Computed values

With MACE-MPA-0 (machine-learned potential), we obtain for SrPtIn₂(001) surface (Cmcm) (11.8 Å thick film) a surface formation energy of 0.74 J/m^2. Calculations on trigonal BaSi₂(112̄0) surface (P3̄m1) (8.1 Å thick film) with PBEsol yield a surface formation energy of 0.59 J/m^2. Calculations on the (110) surface of Co2AgCu (P4mm) (7.6 Å film) with EAM (force field) yield a surface formation energy of 1.47 J/m^2. With r2SCAN, we obtain for Ca₂CuO₃(010) surface (Immm) (5.7 Å thick film) (remark: doubtful: it includes the strain energy of another functional's geometry) a surface formation energy of 1.40 J/m^2. With PET-MAD-S 1.6 (machine-learned potential), we obtain for ordered Zr₀.₅Ti₀.₅Si₀.₅Ge₀.₅(010) surface (P2₁/m) (3.7 Å thick film) a surface formation energy of 1.73 J/m^2. Calculations on RuSeTe(100) surface (Pmn2₁) (3.9 Å thick film) with PBE yield a surface formation energy of 0.79 J/m^2. With PET-OMat-S (machine-learned potential), we obtain for the (110) surface of zinc-blende InSb (F-43m) (9.4 Å film) a surface formation energy of 0.35 J/m^2. With rev-vdW-DF2, we obtain for V₃S₄(0001) surface (P6₃/m) (8.0 Å thick film) (remark: doubtful: it includes the strain energy of another functional's geometry) a surface formation energy of 1.17 J/m^2. Calculations on the (11-20) surface of AlH3 (R-3c) (8.8 Å film) with PBE (remark: doubtful: it includes the strain energy of another functional's geometry) yield a surface formation energy of 0.57 J/m^2. With PBE, we obtain for ordered Ge₀.₅Sn₀.₅O₂(010) surface (Cmmm) (9.8 Å thick film) (remark: doubtful: it includes the strain energy of another functional's geometry) a surface formation energy of 1.03 J/m^2. With LDA, we obtain for t-Te(0001) surface (10.0 Å thick film) a surface formation energy of 0.55 J/m^2. With LDA, we obtain for AlN(110) surface (F4̄3m) (13.9 Å thick film) (remark: doubtful: it includes the strain energy of another functional's geometry) a surface formation energy of 2.56 J/m^2. With CHGNet 0.3.0 (machine-learned potential), we obtain for face-centered cubic Au(111) surface (9.6 Å thick film) a surface formation energy of 0.36 J/m^2. In the lab, Au (Fm-3m) shows a mean surface energy of 1.39 J/m² (polycrystal). With PBE, we obtain for InGa₂Al₃Sb₆(100) surface (C2) (20.0 Å thick film) a surface formation energy of 0.53 J/m^2. With MACE-MPA-0 (machine-learned potential), we obtain for EuS(110) surface (Fm3̄m) (12.1 Å thick film) a surface formation energy of 0.85 J/m^2. With PBEsol, we obtain for CdCoTe₂(112̄0) surface (R3m) (6.4 Å thick film) (remark: not the ground state) a surface formation energy of 0.28 J/m^2. Calculations on InGaNAs(112̄0) surface (R3m) (7.4 Å thick film) with r2SCAN+D3(BJ) (remark: doubtful: it includes the strain energy of another functional's geometry) yield a surface formation energy of 0.11 J/m^2. Calculations on the (11-20) surface of Al4P3As (R3m) (9.8 Å film) with r2SCAN (remark: doubtful: it includes the strain energy of another functional's geometry) yield a surface formation energy of 0.99 J/m^2. Calculations on ordered PdGe₀.₅Si₀.₅(010) surface (Pmn2₁) (11.6 Å thick film) with PET-OMAD-S (machine-learned potential) yield a surface formation energy of 1.43 J/m^2. With PBEsol, we obtain for RuPdGeSi(100) surface (P2₁) (4.8 Å thick film) (remark: doubtful: the cells may differ in a second way, such as a distortion that only some of them made, so their differences needn't come from the stated change) a surface formation energy of 1.47 J/m^2. With MACE-MPA-0 (machine-learned potential), we obtain for the (11-20) surface of Cd2AsCl (P3m1) (9.0 Å film) a surface formation energy of 0.05 J/m^2. Calculations on Nb₃CN₂(112̄0) surface (P6̄m2) (4.5 Å thick film) with r2SCAN+D3(BJ) (remark: doubtful: it includes the strain energy of another functional's geometry) yield a surface formation energy of 3.42 J/m^2. Calculations on rock-salt ScN(001) surface (6.8 Å thick film) with PBEsol (remark: doubtful: it includes the strain energy of another functional's geometry) yield a surface formation energy of 1.39 J/m^2. With r2SCAN, we obtain for the (110) surface of Ti4AgCu (P4/mmm) (4.1 Å film) (remark: doubtful: it includes the strain energy of another functional's geometry) a surface formation energy of 1.99 J/m^2.